When the reaction H2O(g) → O(surface) + H2(g) on initially bare TiN(100), after adsorbing 16.8 O per nm² (0.71 nm² cell) is calculated with RPBE//r2SCAN+rVV10 (remark: not checked against measurements; a rebuilt layer, which a real surface needn't reach; the slab may be too thin), the cumulative average reaction energy up to this coverage, starting from zero is -0.52 eV. When an O atom (neighbours Zn at 1.86 Å (which has 3 O), Zn at 1.93 Å (4 O), In at 2.05 Å (5 O)) in amorphous InGaZnO4 with a low mass density of 4.75 g cm⁻³ (defect-free, quenched sample 1, 1 eV broadening, energy scale calibrated to ZnO's measured peak) is calculated with r2SCAN with a full core hole (remark: not checked against measurements; a learned potential made the glass), the O K-edge σ_abs at peak 1 of 3 is 1.16 Mb, the O K-edge XAS peak cross-section (peak 2 of 3) is 0.74 Mb and the σ_abs at the 3rd of 3 O K-edge peaks is 0.46 Mb. We ran RPBE on the Al surface vacancy on Al-terminated D0_22-Al3Ti(001) (ideal cut, lowest-energy termination) (remark: not checked against measurements) and found that its effective formation energy E_f,eff at T = 300 °C, referenced to the stoichiometric bulk is 0.64 eV. When the aqueous equilibrium C10H14N2O8²⁻ ⇌ C10H13N2O8³⁻ + H⁺ (ligand, in any protonation state: ethylenediaminetetraacetate) is calculated with LC-ωPBE-D3(BJ)/SMD//B3LYP-D4 with no outer waters and a literature proton hydration energy (remark: the same calculation in ωB97M-V/SMD missed its lab check; the method's mean absolute error on like measurements is 3.8 log units), the ionisation constant pKa at 25 °C is 13.9. We ran ωB97M-V//ωB97X-D3(BJ) on electron-induced dipolar dissociation (DD) of an isolated HfBr molecule into Hf⁺ and Br⁻ (remark: not checked against measurements; includes a large, rough spin-orbit shift; spin-contaminated; an atom's spin-orbit lowering may be too small) and found that its 0 K thermochemical threshold energy is 7.49 eV. We ran r2SCAN on an O atom (bonded to 4 Zn; 3.76 Å from the defect) at an O vacancy holding one H (charge +1; as H on metal; the missing O was bonded to 1 In, 1 Ga and 2 Zn; nearest metals Zn at 1.9 Å, In at 2.0 Å, Ga at 2.9 Å, Zn at 3.5 Å and Zn at 3.6 Å) in amorphous phase of In-Ga-Zn-O with 5:1:6 cation stoichiometry (remark: not checked against measurements; a learned potential made the glass; includes a lasting rearrangement of the glass; without the cell's charged background, about 0.2 eV higher per unit of positive charge; with the core hole its sign may differ) and found that its O 1s binding energy shift in the initial-state approximation, relative to the O mean in the pristine film is 0.18 eV and its initial-state O 1s core-level binding energy shift relative to the same atom in the defect-free structure is 0.52 eV. When a single In-for-Co substitution 0.7 Å under the terminating Si plane of CoSi2(111) (In relaxes off the site) is calculated with r2SCAN+rVV10 on rescaled rev-vdW-DF2 geometries (remark: the same calculation in rev-vdW-DF2 missed its lab check on pure metals; the thin clean slab is slightly more stable with its upper planes slid), the ΔE for host + InH3(g) → host with In replacing one Co + 3/2 H2(g) + Co(s, ferromagnetic) is -0.84 eV. We ran r2SCAN-D4/SMD//B3LYP-D4 on the cleavage of the Ge–Si bond by aqueous OH⁻ in the GeH2(SiH3)-SiH3 cluster model of SiGe (3 further explicit waters, etchant at 1 mol/L, direct path with no adduct) (remark: this method missed its lab check; ωB97M-V's barriers for Ge and SiGe are far above those from measured etch rates) and found that its free energy of activation ΔG_act (25 °C, max. rise from reactants or any prior minimum) is 127.5 kJ mol⁻¹ and its log10 of the Eyring rate constant per bond (s⁻¹) at 25 °C and 1 M etchant is -9.5. When an isolated system of one neutral fluorine atom and one neutral barium atom (lowest electronic state found, classical scattering by the repulsive part of the potential, by centre-of-mass energy) is calculated with scalar-relativistic CCSD(T) (remark: not checked against measurements), the σMT(E = 100 eV) is 3.23 Å² and the σMT(E = 300 eV) is 2.03 Å². When the reaction O-H* + Hf(NMe2)4 → O-Hf(NMe2)3* + HNMe2 (Hf(NMe2)4 = tetrakis(dimethylamido)hafnium) at a full inhibitor layer of acetic acid (bound by AcOH + OH* → C2H3O2* + H2O; 3.4 per nm²) on amorphous SiO2 film surface with an areal OH density of 4.1/nm² (1.45 nm² cell) is calculated with r2SCAN+rVV10 (remark: not checked against measurements; from a constrained structure, not a true saddle; one patch of a glass that a learned potential made; the slab has a lower form), the saddle-point energy relative to the isolated reactants is 0.04 eV and the Ea from the adsorbed state is 1.12 eV. We ran PBEsol (partly with r2SCAN force constants) + T-matrix on In incorporated on the Al sublattice in α-alumina (R-3c, No. 167) (charge -2, In relaxed off the site) (remark: not checked against measurements; the defect's scattering is probably a little low; a weak resonance can come from the cell's size) and found that its phonon-scattering resonance frequency f_res is 3.1 THz. We ran harmonic transition-state theory on optB88-vdW//rev-vdW-DF2 on loss of one F atom from adsorbed SiH2F2 to the surface, forming SiH2F* and F*, on Si-terminated MoSi2(112) in the tetragonal phase (remark: the same calculation in rev-vdW-DF2 missed its lab check on barriers) and found that its log10 of the forward rate constant in s⁻¹ at 200 °C is 3.2, its log10 of the forward rate constant in s⁻¹ at 300 °C is 4.6, its log10 of the forward rate constant in s⁻¹ at 400 °C is 5.7, its log10 of the reverse rate coefficient in s⁻¹ per surface site at 300 °C, for unit coverages of the reacting species is -2.5 and its log10 of the reaction probability per incident gas molecule at 300 °C is -8.1. When an In atom (bonded to 5 O; 3.42 Å from the defect) at interstitial H (charge +1; as a hydroxyl; nearest metals Ga at 2.5 Å, In at 2.6 Å, In at 2.6 Å, Zn at 2.8 Å and In at 2.9 Å) in amorphous phase of In-Ga-Zn-O with 2:1:1 cation stoichiometry is calculated with LAK on r2SCAN geometries (remark: such values missed their lab check, which had only other elements; a learned potential made the glass), the C_Q (e²qQ/h) of ¹¹⁵In is -174 MHz. When gaseous S(OH)2 (name: dihydroxosulfur) is calculated with B2GP-PLYP-D3(BJ)//ωB97X-D3(BJ) (remark: not checked against measurements; the ion is at best metastable), the EA (adiabatic) is 0.11 eV and the vertical detachment energy of the anion is 2.41 eV. We ran r2SCAN ΔSCF on r2SCAN+rVV10 geometries on a C atom (in C8H13Pt; bonded to 3 C and Pt) of reacted Pt(MeCp)Me3 (split into C8H13Pt (on Si) and CH3 (on Si)) on clean NiSi(010) (Pnma setting, b the shortest axis) (coverage 0.89 per nm²) (remark: its lab check passed, but had no case like this; the thin slab distorts; the surface is metastable, as it has a lower form; other products may be lower; a charge-transfer final state, so the main line may lie higher) and found that its C 1s core-level binding energy relative to EF (calibrated against one experimental peak) is 285.11 eV. We ran PBE0-D3(BJ) on the gas-phase reaction AlMe2(hfac) → AlMe2 + hfac (hfac: hexafluoroacetylacetonato) and found that its initial-state Al-O bond length for the ligand that is lost is 1.876 Å, its total Wiberg-Mayer bond order to the leaving ligand is 0.90, its net Bader charge on the leaving group in the reactant is -0.90 e and its vertical electronic dissociation energy (unrelaxed fragments) is 618 kJ mol⁻¹. We ran harmonic transition-state theory on r2SCAN+rVV10//rev-vdW-DF2 on the loss of one H atom from adsorbed CHCCHCHCCH to the Ru(10-11) surface, leaving CHCCHCHCC* and H* (remark: the same calculation in rev-vdW-DF2 missed its lab check on barriers) and found that its log10 of the forward rate constant in s⁻¹ at 200 °C is 7.3, its log10 of the forward rate constant in s⁻¹ at 300 °C is 8.3, its log10 of the forward rate constant in s⁻¹ at 400 °C is 9.0, its log10 of the reverse rate coefficient in s⁻¹ per surface site at 300 °C, for unit coverages of the reacting species is 4.8 and its log10 of the reaction probability per incident gas molecule at 300 °C is 0.0. When the band of the C-C stretch of CH bonded to two C (mixed with the bend of CH bonded to two C; the highest in wavenumber of 3 such; 2 modes per cell) at the reacting site after the step OH* + aniline → NHPh* + H2O on hydroxylated monoclinic HfO2(-111), with 2.3 terminal OH and 2.3 bridging OH per nm² (1.3 nm² cell) is calculated with r2SCAN+rVV10 (remark: such values missed their lab check in r2SCAN+rVV10; the product may have lower forms), the intensity-weighted centroid of the harmonic frequencies is 1620 cm⁻¹ and the ω_harm (D in place of H) is 1585 cm⁻¹. We ran rev-vdW-DF2 on PH2(ads) on RhAl(110) with Al/Rh termination and found that its shortest interfacial P–Rh bond, adsorbate P to surface Rh is 2.33 Å, its shortest interfacial P–Al bond, adsorbate P to surface Al is 2.91 Å and its P-H bond length of the adsorbed species is 1.43 Å. We ran LAK on r2SCAN geometries on In2O3 in the Ia-3 structure with 3.12% substitution of In by Lu (9.5×10²⁰ cm⁻³) (periodic array of neutral dopants, site beside 6 O, at the undoped r2SCAN lattice, site symmetry 2, no spin-orbit coupling) (remark: not checked against measurements; another form is close in energy, and other methods may prefer it) and found that its conduction electron group velocity as a fraction of the undoped band's at the filling level for one electron per dopant atom, corrected for folding by the dopant superlattice is 0.98, its spectral weight of the unfolded conduction band at the hypothetical EF for n = N_dopant is 98 %, its Lu character of the conduction band at the Fermi level corresponding to one electron per dopant is 0.6 % and its projected weight of the undoped conduction band on the atom to be replaced, at the level one electron per dopant would reach is 1.7 %. When the reaction Ti(N(CH3)2)2Cl* + Al(CH3)3Cl* → Ti(N(CH3)2)2(CH3)Cl* + Al(CH3)2Cl* on Al-terminated γ-TiAl(110) is calculated with harmonic transition-state theory on rev-vdW-DF2 (remark: this method missed its lab check on barriers; a lower minimum lies just before the saddle; only an estimate, as no saddle converged), the log10 of the forward reaction rate per site in s⁻¹ at unit coverages and 200 °C is -3.3, the log10 of the forward reaction rate per site in s⁻¹ at unit coverages and 300 °C is -0.6 and the log10 of the forward reaction rate per site in s⁻¹ at unit coverages and 400 °C is 1.3. When the Cl-O pair (Cl_C–O_i) in 4H-silicon carbide (4H polytype, charge 0, spin 1/2, on the quasi-cubic site of C, about Cs symmetry, nucleus: O with 3 Si at 1.68 to 1.99 Å, part of the defect, 3.91 Å from the atom with the most spin) is calculated with DD-PBE0 on HSE06 geometries, the isotropic part of the ¹⁷O hyperfine tensor is -2.66 MHz, the A_dip(¹⁷O) (A∥ = A_iso + 2A_dip) is -0.19 MHz, the ¹⁷O quadrupolar coupling constant CQ is 4.74 MHz and the ∫(ρ↑ − ρ↓) dV over the atom's Voronoi cell is 0.001 electrons. When tetragonal P42/nmc ZrO2 with Te substituting 6.25% of the cations (stress-free, one quasi-random Zr30Te2O64 cell) is calculated with PBEsol (remark: the same calculation in r2SCAN+rVV10 missed its lab check), the relative energy (polar Pca2_1 phase = 0) is 43.0 meV per formula unit. We ran HSE06 + Boltzmann transport with a constant mean free path on LiPt2 (Fd-3m, No. 227) (r2SCAN structure) (remark: the same calculation in r2SCAN missed its lab check) and found that its effective carrier density derived from the magnitude of the averaged Hall coefficient at 295 K is 3.51 ×10²² cm⁻³ and its Hall mobility per nm of mean free path at 295 K is 1.41 cm²/Vs. We ran ωB97M-V//ωB97X-D3(BJ) on the gas-phase ion-pair formation e⁻ + SiH3(NsBu2) → SiH2(NsBu2)⁺ + H⁻ + e⁻ (remark: not checked against measurements) and found that its 0 K thermochemical threshold energy is 8.88 eV. When Hf interstitial in a-Ru50Ta50 (relaxed from the largest voids, mean over sites) is calculated with r2SCAN (remark: a learned potential made the glass), the Bader effective charge of Hf at the easiest hop's saddle, positive for electron loss is 1.25 e, the volume of the Bader basin of Hf at the easiest hop's saddle is 14.2 Å^3, the atomic magnetic moment of Hf at the saddle of the minimum-barrier hop is 0.0 Bohr magnetons and the nearest-neighbour distance of Hf at the saddle point of the lowest-barrier hop is 2.53 Å. When Se incorporated on the N sublattice in wurtzite aluminum nitride (charge +1, no free-carrier scattering, 1e20 defects/cm³, averaged over directions) is calculated with r2SCAN + T-matrix and Boltzmann transport (remark: this method missed its lab check on dopants that give free carriers; the defect's scattering is probably a little low), the lattice thermal conductivity at 300 K with defect scattering from force-constant changes only is 206 W/(m K). We ran LAK on r2SCAN geometries on an H atom (neighbours Zn at 1.68 Å (which has 3 O), Ga at 1.90 Å (4 O), Zn at 2.22 Å (4 O); nearest O at 2.42 and 2.46 Å) at an O vacancy holding one H (charge -1; as H on metal; the missing O was bonded to 2 Ga and 2 Zn; nearest metals Ga at 1.3 Å, Zn at 1.8 Å, Zn at 2.0 Å, Zn at 3.1 Å and Ga at 3.6 Å) in amorphous phase of In-Ga-Zn-O with 1:3:6 cation stoichiometry (remark: such values missed their lab check, which had only other elements; a learned potential made the glass; metals trap two of the electrons, and in HSE06 such forms are almost never as stable as charge +1; includes a lasting rearrangement of the glass) and found that its electric quadrupole coupling constant C_Q of the ²H nucleus is 0.043 MHz and its electric field gradient asymmetry parameter is 0.30. We ran ωB97X-D3(BJ) on gaseous SeHMe⁺ (doublet, cation of: hydrido(methyl)selenium) and found that its zero point energy (ZPE) is 1.206 eV, its lowest vibrational frequency in the harmonic approximation is 198 cm⁻¹ and its highest vibrational frequency in the harmonic approximation is 3209 cm⁻¹. When the elementary step SiHI* → SiH* + I* on the Si-terminated (210) surface of TiSi (cell with b < c < a) is calculated with optB88-vdW//rev-vdW-DF2 (remark: not checked against measurements), the reaction energy with each species adsorbed separately is 0.10 eV. When a single Ru adatom on Rh(110) is calculated with transition-state theory on PBEsol (remark: the same calculation in r2SCAN+rVV10 missed its lab check on barriers; functionals disagree on its spin), the k_hop,2 per path, second-easiest direction (T = 25 °C) is 1.3e-18 s⁻¹, the k_hop,2 per path, second-easiest direction (T = 100 °C) is 1.4e-12 s⁻¹, the k_hop,2 per path, second-easiest direction (T = 250 °C) is 1.1e-05 s⁻¹ and the k_hop,2 per path, second-easiest direction (T = 400 °C) is 0.072 s⁻¹. We ran RPBE//rev-vdW-DF2 on PH2 on the Si-terminated PtSi(011) surface (axes b < a < c) (remark: the same calculation in rev-vdW-DF2 missed its lab check) and found that its formation energy with PH3(g) and H2(g) as reference states is -0.69 eV.